ScAgS2 (P3m1, no. 156) was studied in PBEsol, where its stiffness matrix element C13 equals 64.84 GPa, its stiffness matrix element C33 equals 126.0 GPa, its stiffness matrix element C44 equals 13.85 GPa, its Poisson's ratio from the Hill-averaged bulk and shear moduli equals 0.376, its aggregate compressional wave velocity VP equals 4.924 km/s and its speed of sound (shear waves, polycrystal) equals 2.196 km/s.
Within r2SCAN, ScMn2Al4 (I4/mmm, no. 139) is found to have a stiffness matrix element C13 of 17.55 GPa, a stiffness matrix element C33 of 248.7 GPa, a stiffness matrix element C44 of 63.89 GPa, a maximum local spin moment of 2.989 μB, a Poisson's ratio from the Hill-averaged bulk and shear moduli of 0.177 and an aggregate compressional wave velocity VP of 6.883 km/s.
VAs2 (I4/mmm, no. 139) was studied in vdW-DF3-opt1, where its stiffness matrix element C13 equals 100.0 GPa, its stiffness matrix element C33 equals 77.98 GPa, its stiffness matrix element C44 equals 56.52 GPa, its Poisson's ratio from the Hill-averaged bulk and shear moduli equals 0.297, its aggregate compressional wave velocity VP equals 4.594 km/s and its speed of sound (shear waves, polycrystal) equals 2.468 km/s.
BaPbPCl (R3m, no. 160) was studied in r2SCAN, where its stiffness matrix element C13 equals 13.35 GPa, its stiffness matrix element C33 equals 23.77 GPa, its stiffness matrix element C44 equals 10.77 GPa, its Poisson's ratio from the Hill-averaged bulk and shear moduli equals 0.265, its aggregate compressional wave velocity VP equals 2.748 km/s and its speed of sound (shear waves, polycrystal) equals 1.555 km/s.